When Lu3LiAl2 (space group P4/mmm) is calculated with DFT (r2SCAN) (remark: without LO-TO splitting), the maximum zone-center phonon frequency (no LO-TO splitting) is 320 cm⁻¹.
When Sr<sub>2</sub>SnPbSi (space group Pm) (in the unit cell of Sr<sub>2</sub>SnSiGe) is calculated with DFT (r2SCAN) (remark: without LO-TO splitting), the maximum zone-center phonon frequency (no LO-TO splitting) is 329 cm⁻¹.